First-principles data

## Hf2O, (001) film, about 8 Å thick, with Zr for the outermost Hf
hybrid DFT (HSE06) results
density of states within about 0.2 eV of the Fermi level: 0.523 states/eV per atom

## Ti3S (Cmcm)
DFT (LDA) results
density of states within about 0.2 eV of the Fermi level: 0.798 states/eV per atom

## TaRh2 (Cmmm), (100)-oriented surface, 7.8 Å thick layer
DFT-PBEsol results
density of states within about 0.2 eV of the Fermi level: 0.857 states/eV per atom

## AgInBi (F-43m), (110)-oriented surface, 12.0 Å thick layer
DFT (LDA) results
remark: doubtful
density of states within about 0.2 eV of the Fermi level: 0.583 states/eV per atom